Within DFT-PBEsol, a kink in the B step (close-packed, with a triangular microfacet) on the (111) surface of Pt in Fm-3m (unreconstructed, from the vicinal (17 19 9) surface with kinks 12.5 Å apart and terraces 8.0 Å wide, mean over the Pt atoms with 11 neighbours within 3.32 Å) is found to have a mean bond strain with respect to the bulk crystal of 0.4 %.